Crystal  Space group  System  Theory  Remark  Axial ⁹¹Zr hyperfine coupling b (A∥ = a + 2b) [MHz]
baddeleyite (zirconium oxide)  -  Al_Zr–Cl_O, charge +1, spin 1/2, on the O site with 3 Zr at a mean 2.09 Å, about C1 symmetry, nucleus: Zr with 7 O at 2.01 to 2.41 Å, 2.17 Å from the atom with the most spin  DD-PBE0 on HSE06 geometries  this charge is never the stable one; the isotropic part lacks core polarization  -0.41
ZrSiO4  I41/amd  F on O's site next to La on Zr's site, charge -1, spin 1/2, about Cs symmetry, nucleus: Zr with 7 O at 2.14 to 2.35 Å and 1 F at 2.38 Å, with the most spin  DD-PBE0 on HSE06 geometries  hardly checked against measurements for such a metal; this charge is never the stable one; the orbital term is left out, and may be large; the isotropic part lacks core polarization  27.4